When a nanosheet of SnGeTe$_4$ is calculated with LDA, the near-Fermi-level density of states (DOS, window half-width ≈ 0.2 eV) is 0.612 states/eV per atom.
When VGaC2 (space group P3m1, #156) (+1.5% [0001] uniaxial strain) is calculated with r²SCAN (remark: doubtful: it relaxed to a cell whose proportions differ from the given one's by over 8%), the near-Fermi-level density of states (DOS, window half-width ≈ 0.2 eV) is 0.226 states/eV per atom, the E$_{strain}$ is 0.854 meV atom⁻¹ and the uniaxial normal stress (compression negative) is 1.531 GPa.